First-principles data

BaPdAsO6 [P312]
functional: r2SCAN meta-GGA
principal component of the electric field gradient at the barium site: -18.5 ×10²¹ V/m²
(V_xx − V_yy)/V_zz at the Ba site: 0.00
Ba quadrupolar coupling constant C_Q (absolute value): 106 MHz
frequency of the uppermost Ba NQR line: 52.9 MHz
principal component of the electric field gradient at the arsenic site: 1.67 ×10²¹ V/m²
(V_xx − V_yy)/V_zz at the As site: 0.00